Computed values

| Formula | Symmetry | System | Theory | Remark | Formation enthalpy [eV] |
|---|---|---|---|---|---|
| Mg6ZnGa | Amm2 | neutral Zn vacancy, 32-atom cell, from the pure elements | SevenNet-0 (machine-learned potential) | - | 0.56 |
| NaFeAlH6 | P312 | neutral O interstitial, 72-atom cell, from the pure elements | DFT (r2SCAN) | - | -1.51 |
| GaAl3N3As | P3m1 | neutral vacant N site (next to 1 Al and 3 Ga), supercell size: 32 atoms, reference: pure elements | DFT (r2SCAN) | - | 3.72 |
| MgZrPtPd | F-43m | neutral antisite Pd on the Zr sublattice, supercell size: 32 atoms, reference: pure elements | OFR2 | doubtful: it includes the strain energy of another functional's geometry | 1.41 |
| Ni6HfGe4 | P-6m2 | neutral vacant Ni site (11-fold site), supercell size: 33 atoms, reference: pure elements | r2SCAN+rVV10 | - | 1.15 |
| Ga6AlAs6Sb | R3m | neutral vacant As site (site 5 of 6), supercell size: 42 atoms, reference: pure elements | PET-MAD-S 1.6+D3(BJ) (machine-learned potential) | - | 3.67 |
| TiSn2PtS8 | P2/m | neutral S vacancy (next to 1 Pt and 2 Sn), 24-atom cell, from the pure elements | DFT (r2SCAN) | doubtful: it includes the strain energy of another functional's geometry | 1.61 |
| Co3Si | Pm-3m | neutral Co vacancy, 32-atom cell, Co-rich | DFT-PBEsol | - | 1.65 |
| Sn8Ge7Si | P3m1 | neutral Sn interstitial, 48-atom cell, from the pure elements | vdW-DF3-opt2 | doubtful: it includes the strain energy of another functional's geometry | 1.24 |
| ZnAs2 | I4122 | neutral Zn vacancy, 24-atom cell, As-rich | SevenNet-0 (machine-learned potential) | - | 0.09 |
| Cs2PdH4 | P42/mnm | neutral H vacancy (site 2 of 2), 28-atom cell, from the pure elements | DFT (r2SCAN) | - | 1.18 |
| Ga8AsSb7 | Amm2 | neutral As interstitial, 32-atom cell, from the pure elements | hybrid DFT (HSE06) | - | 2.59 |
| HfV2P | Cmcm | neutral B interstitial, 24-atom cell, from the pure elements | hybrid DFT (HSE06) | doubtful: it includes the strain energy of another functional's geometry | -0.21 |
| In3Ga2AlSb6 | P2 | neutral Al-on-Ga antisite, 24-atom cell, from the pure elements | r2SCAN+D3(BJ) | - | -0.09 |
| Li3LaAt6 | C2 | neutral vacant Li site (site 1 of 3), supercell size: 30 atoms, reference: pure elements | DFT (r2SCAN) | - | 3.19 |
| TlBr | Cmcm | neutral Br vacancy, 24-atom cell, Br-rich | rev-vdW-DF2 | - | 3.12 |
| TiVN | P3m1 | neutral vacant Ti site, supercell size: 27 atoms, reference: pure elements | SevenNet-0 (machine-learned potential) | - | 3.72 |
| Mg3Cd2Zn3O8 | P3m1 | neutral vacant O site (site 6 of 8), supercell size: 64 atoms, reference: pure elements | MACE-MPA-0 (machine-learned potential) | - | 4.27 |
| Hg2ZnSTe2 | Cm | neutral vacant Hg site (site 1 of 4), supercell size: 36 atoms, reference: pure elements | DFT (r2SCAN) | doubtful: it includes the strain energy of another functional's geometry | 0.61 |
| Sr2Au6Zn3 | R-3c | neutral Zn vacancy, 44-atom cell, from the pure elements | DFT (r2SCAN) | - | 0.94 |
| In2AlAs3 | P63mc | neutral In self-interstitial, supercell size: 36 atoms, reference: pure elements | rev-vdW-DF2 | doubtful: it includes the strain energy of another functional's geometry | 2.54 |
| Ti8CO4 | P-4m2 | neutral vacant Ti site (next to 3 O), supercell size: 26 atoms, reference: pure elements | DFT (LDA) | doubtful: it includes the strain energy of another functional's geometry | 2.23 |
| TaMoS3Se | P-3m1 | neutral antisite Ta on the Mo sublattice, supercell size: 36 atoms, reference: pure elements | optB88-vdW | doubtful: it includes the strain energy of another functional's geometry | -0.84 |
| L13 Pt3Cu | - | neutral vacant Cu site, supercell size: 32 atoms, chemical potential limit: Pt-rich | OFR2 | doubtful: it includes the strain energy of another functional's geometry | 0.66 |
| Ta2TiPt2Se10 | P1 | neutral vacant Se site (site 3 of 10), supercell size: 30 atoms, reference: pure elements | rVV10 | - | 1.57 |
| In3GaSe4 | P1 | neutral vacant Ga site (site 1 of 2), supercell size: 32 atoms, reference: pure elements | DFT (LDA) | doubtful: it includes the strain energy of another functional's geometry | 2.40 |
| Mg14AgIn | P4/mmm | neutral vacant Mg site (site 4 of 5), supercell size: 32 atoms, reference: pure elements | DFT (r2SCAN) | doubtful | 1.04 |
| In2GaAlN4 | Amm2 | neutral vacant In site, supercell size: 32 atoms, reference: pure elements | hybrid DFT (HSE06) | doubtful: it includes the strain energy of another functional's geometry | 6.06 |
| Ti2Ir6B | P4/mmm | neutral vacant Ir site (13-fold site), supercell size: 36 atoms, reference: pure elements | DFT-PBEsol | - | 1.29 |
| SrPbTeO6 | P312 | neutral Pb self-interstitial, supercell size: 27 atoms, reference: pure elements | DFT-PBEsol | - | 0.53 |
| TiMnIrSn | F-43m | neutral antisite Sn on the Mn sublattice, supercell size: 32 atoms, reference: pure elements | MACE-MPA-0 (machine-learned potential) | - | 2.26 |
| CaPdO3 | Cmcm | neutral vacant Ca site, supercell size: 30 atoms, reference: pure elements | optB86b-vdW | doubtful: it includes the strain energy of another functional's geometry | 8.27 |